{"formula": "Ir1 P4 Si4", "sg": "P1, #1", "xc": "r²SCAN", "resistivity times mean free path along worst axis [×10⁻¹⁶ Ω m²]": 36.4}
{"formula": "Nb2Pd9Sb", "sg": "P4/mmm", "xc": "r²SCAN", "resistivity times mean free path along worst axis [×10⁻¹⁶ Ω m²]": 46.4}
{"formula": "ScZr2NiAu2Al3", "sg": "Amm2", "xc": "r²SCAN", "resistivity times mean free path along worst axis [×10⁻¹⁶ Ω m²]": 37.4}
{"formula": "Cu1 In5 La1 Ni1", "sg": "Imm2, #44", "xc": "r²SCAN", "resistivity times mean free path along worst axis [×10⁻¹⁶ Ω m²]": 22.8}
{"formula": "ScTi3Ga3", "sg": "P63/m", "xc": "r²SCAN", "resistivity times mean free path along worst axis [×10⁻¹⁶ Ω m²]": 65.2}
{"formula": "Mn2Cu4InSn", "sg": "R-3m", "xc": "r²SCAN", "resistivity times mean free path along worst axis [×10⁻¹⁶ Ω m²]": 12.8, "spin polarisation of current [%]": 55}
{"formula": "Pd4Cu2Zn3", "sg": "P-3m1", "xc": "r²SCAN", "resistivity times mean free path along worst axis [×10⁻¹⁶ Ω m²]": 15.7}
{"formula": "Al11 Ga1", "sg": "P6/mmm, #191", "xc": "r²SCAN", "resistivity times mean free path along worst axis [×10⁻¹⁶ Ω m²]": 6.92}
{"formula": "Al2 Cu1 Ga1 La1", "sg": "Imm2, #44", "xc": "r²SCAN", "resistivity times mean free path along worst axis [×10⁻¹⁶ Ω m²]": 22.9}
{"formula": "Ca8In2Ga", "sg": "C2/m", "xc": "r²SCAN", "resistivity times mean free path along worst axis [×10⁻¹⁶ Ω m²]": 150, "spin polarisation of current [%]": 66}
{"formula": "Ga1 Pt4 Sn3 Sr2", "sg": "P-4m2, #115", "xc": "r²SCAN", "resistivity times mean free path along worst axis [×10⁻¹⁶ Ω m²]": 35.9}
{"formula": "As3 Mn3 Ni2 Rh1", "sg": "Amm2, #38", "xc": "r²SCAN", "resistivity times mean free path along worst axis [×10⁻¹⁶ Ω m²]": 29.9}